Simulation summary

When RhNi₂Te₄ (Imma) is calculated with DFT (r2SCAN), the free-carrier plasma frequency is 3.09 eV, the rms band velocity at the Fermi level is 3.97 ×10⁵ m/s, the figure of merit ρ0λ is 22.4 ×10⁻¹⁶ Ω m², the lowest plasma frequency ωp is 2.97 eV, the Drude plasma energy (maximum over directions) is 3.30 eV and the product of bulk resistivity and mean free path (ρ0λ) along the optimal axis is 19.3 ×10⁻¹⁶ Ω m².